Task: estimate the PBEsol result for Nd2CuAgPb2 (P3m1, No. 156).
Answer: average volume per atom 24 Å³ per atom

Q: What does r2SCAN+rVV10 give for YBiCl6 (Fdd2, No. 43)?
A: The average volume per atom is 31 Å³ per atom.

Q: What does r²SCAN give for Pd9B (R-3, No. 148)?
A: The average volume per atom is 14 Å³ per atom.

Task: estimate the optB86b-vdW result for GaAlSeS2 (P-3m1, No. 164).
Answer: average volume per atom 21 Å³ per atom

Task: estimate the r²SCAN result for NaCdF3 (R3c).
Answer: average volume per atom 14 Å³ per atom

Task: estimate the r²SCAN result for Li5AlSe4 (P21/m, No. 11).
Answer: average volume per atom 19 Å³ per atom

Q: What does r²SCAN give for BaSrO2 (P4mm)?
A: The average volume per atom is 19 Å³ per atom.

Task: estimate the r²SCAN result for Ti8C5 (R-3m, No. 166).
Answer: average volume per atom 12 Å³ per atom

Q: What does r²SCAN give for Bi2O2Te (I4/mmm, No. 139)?
A: The average volume per atom is 20 Å³ per atom.

Q: What does r²SCAN give for TlGaO2 (R32, No. 155)?
A: The average volume per atom is 16 Å³ per atom.

Q: What does r²SCAN give for ScBe3AlC3 (R3m, No. 160)?
A: The average volume per atom is 9 Å³ per atom.

Task: estimate the r²SCAN result for RaPt (P63/mmc, No. 194).
Answer: average volume per atom 32 Å³ per atom